A F substitutional on O (6-fold site) in Ca1 Cd2 Cs2 O4 (C2/m) (on 1 of 12 sublattice sites) was studied in r2SCAN, where its ΔE_sub equals -1.11 eV. Fe substituting for Co in Sc3CoIn (P63/mmc) (1 in 6) was studied in PET-OMat-S (machine-learned potential), where its ΔE_sub equals 0.51 eV. Within HSE06, a S substitutional on As (site 1 of 3) in Ag1 As3 Sn2 (Cc) (on 1 of 18 sublattice sites) (remark: doubtful: it includes the strain energy of another functional's geometry) is found to have a ΔE_sub of 0.29 eV. An Ir substitutional on Co in Al3 Co1 Sc4 (P4/mmm) (on 1 of 4 sublattice sites) was studied in PBEsol, where its ΔE_sub equals -1.42 eV. A Bi substitutional on Ge in Ag2 Ge1 In2 Se6 (Cc) (on 1 of 4 sublattice sites) was studied in BEEF-vdW (remark: doubtful: it includes the strain energy of another functional's geometry), where its ΔE_sub equals 1.44 eV. Within vdW-DF3-opt1, a Cu substitutional on Ir in In1 Ir1 Rh1 Zr1 (I-4m2) (on 1 of 8 sublattice sites) (remark: doubtful: it includes the strain energy of another functional's geometry) is found to have a ΔE_sub of 1.34 eV. A Ca substitutional on Y (5-fold site) in Co2 Si1 Y5 (Fmmm) (on 1 of 20 sublattice sites) was studied in r2SCAN (remark: doubtful: it includes the strain energy of another functional's geometry), where its ΔE_sub equals 0.53 eV. Within PET-MAD-S 1.6 (machine-learned potential), an Al substitutional on Mg (11-fold site) in β′-Mg9Si5 (on 1 of 18 sublattice sites) is found to have a ΔE_sub of 0.87 eV. A Si substitutional on As in a sheet of As1 Ge1 Se1 (on 1 of 12 sublattice sites) was studied in PBEsol (remark: doubtful), where its ΔE_sub equals 1.04 eV. A Te substitutional on Zn in wurtzite ZnO (P63mc) (on 1 of 18 sublattice sites) was studied in PET-OMat-S (machine-learned potential), where its ΔE_sub equals 3.94 eV. A B substitutional on C in Al1 C2 V4 (Cmcm) (on 1 of 12 sublattice sites) was studied in r2SCAN, where its ΔE_sub equals 0.66 eV. A Ta substitutional on Nb in Al1 Nb1 O6 Sr2 (Fm-3m) (on 1 of 4 sublattice sites) was studied in MS1 (remark: doubtful: it includes the strain energy of another functional's geometry), where its ΔE_sub equals -0.42 eV. S substituting for O in cubic antiperovskite Ca3GeO (Pm-3m) (1 in 8) was studied in MS0 (remark: doubtful: it includes the strain energy of another functional's geometry), where its ΔE_sub equals 3.85 eV. Within PBEsol, a Mo substitutional on Mn in Al1 Co4 Ge1 Mn2 (R-3m) (on 1 of 8 sublattice sites) is found to have a ΔE_sub of 0.66 eV. Within LDA, a Sb substitutional on Bi (next to 4 Se and 2 Te) in Bi3 Se3 Te1 (P21/m) (on 1 of 12 sublattice sites) (remark: doubtful: it includes the strain energy of another functional's geometry) is found to have a ΔE_sub of 0.19 eV. Within r2SCAN, a Mg substitutional on Al (next to 3 C) in Al8 C3 N4 (R-3m) (on 1 of 24 sublattice sites) is found to have a ΔE_sub of 3.07 eV. A Zn substitutional on In in In1 La1 Sc1 (P4/nmm) (on 1 of 8 sublattice sites) was studied in SOGGA (remark: doubtful: it includes the strain energy of another functional's geometry), where its ΔE_sub equals 0.69 eV. A Mn substitutional on Zn in chalcopyrite ZnSnAs2 (on 1 of 8 sublattice sites) was studied in r2SCAN, where its ΔE_sub equals 0.13 eV. Within HSE06, a C substitutional on B in B1 La1 Ni4 (P6/mmm) (on 1 of 6 sublattice sites) is found to have a ΔE_sub of 1.25 eV. An In substitutional on Sb in Ca1 Pt5 Sb1 (P-1) (on 1 of 6 sublattice sites) was studied in SevenNet-l3i5 (machine-learned potential), where its ΔE_sub equals 0.10 eV. Within PET-OMAD-S (machine-learned potential), In substituting for Hg (site 2 of 2) in CdHg3Zn4Te8 (Pmm2) (1 in 6) is found to have a ΔE_sub of -0.22 eV. Within r2SCAN, Bi substituting for As (site 1 of 2) in RuAsSe (P21) (1 in 12) is found to have a ΔE_sub of 1.48 eV. Al substituting for Pt (site 1 of 5) in NbMnPt14 (P4/mmm) (1 in 28) was studied in optPBE-vdW (remark: doubtful: it includes the strain energy of another functional's geometry), where its ΔE_sub equals -2.65 eV. Within r2SCAN+SOC, a Mg substitutional on Ti (site 2 of 4) in C3 Nb1 Ti5 (C2/m) (on 1 of 20 sublattice sites) (remark: doubtful: it includes the strain energy of another functional's geometry) is found to have a ΔE_sub of 2.11 eV. Within PBEsol, O substituting for N in U2N2Te (I4/mmm) (1 in 10) is found to have a ΔE_sub of -2.19 eV. Within PBEsol, a Ge substitutional on As in As1 Cl1 Co2 O4 (P21/m) (on 1 of 4 sublattice sites) is found to have a ΔE_sub of -0.85 eV. Within r2SCAN+SOC, Sc substituting for Sr in SrLaCu2As2 (P-3m1) (1 in 4) (remark: doubtful: it includes the strain energy of another functional's geometry) is found to have a ΔE_sub of 1.14 eV. Y substituting for Ba in Ba2NbIrO6 (Fm-3m) (1 in 6) was studied in OFR2 (remark: doubtful: it includes the strain energy of another functional's geometry), where its ΔE_sub equals 1.22 eV. Within r2SCAN+SOC, a Hf substitutional on Pd (site 1 of 3) in Pd1 Se1 (P42/m) (on 1 of 16 sublattice sites) (remark: doubtful: it includes the strain energy of another functional's geometry) is found to have a ΔE_sub of -2.47 eV. N substituting for O (site 2 of 5) in MgZn4O5 (R3m) (1 in 20) was studied in BEEF-vdW (remark: doubtful: it includes the strain energy of another functional's geometry), where its ΔE_sub equals 4.69 eV. A Sb substitutional on Te (site 1 of 2) in Cd4 Hg1 S3 Te2 (Cm) (on 1 of 6 sublattice sites) was studied in vdW-DF (remark: doubtful: it includes the strain energy of another functional's geometry), where its ΔE_sub equals 1.43 eV. Within HSE06, Bi substituting for In (11-fold site) in Ni2In3 (P-3m1) (1 in 18) is found to have a ΔE_sub of 0.68 eV.